Computed values

crystal  space group  case  method  remark  result
KBS2 (10-11) surface  R-3c  10.7-Å-thick slab  PBEsol+D3(BJ)  -  electron affinity 2.55 eV
Sc3Rh4Cu  R-3m  -  r²SCAN+SOC  doubtful: it includes the strain energy of another functional's geometry  energy of formation -0.85 eV per atom